Computed values

According to rev-vdW-DF2, COOH adsorbed on Mo(110) precovered with 2.3 (Cp) per nm² (1.75 nm² cell) has a d_min(O–Mo), adsorbate O to surface Mo of 2.21 Å, a d_min(C–Mo), adsorbate C to surface Mo of 2.12 Å, a length of the longest O-C bond within the adsorbed species of 1.38 Å and an intra-adsorbate O–H bond length of 0.98 Å.